Computed values

HSE06 predicts that oxygen vacancy in TiN(001)/m-HfO₂(010)/TiN(001) stack with 7.5 extra O atoms per nm² (9.6 Å from the electrode's outer plane at interface 1, in the monoclinic HfO2, at a site bonded to 4 Hf, 9.4×10¹³ per cm²) (remark: one site in one model; another charge is nearly as low) has a charge state at the electrode's Fermi level of 1 e, a number of Bader electrons that the electrode gains from the defect of 0.39 and a shortest distance across the vacancy, Hf-Hf of 3.56 Å.